Calculated properties

[r2SCAN] molecule of O2 occupying an interstice of an amorphous InGaZnO4 network quenched at 270 kelvin per picosecond, q = 0, molecular O2 (S = 1), no metal–O bonds (remark: a learned potential made the glass): d(O–O) = 1.213 angstrom, wavenumber of the highest harmonic normal mode of the defect in a frozen host = 1521 cm^-1, mean Bader atomic charge Q_B of the specified O atoms = -0.06 e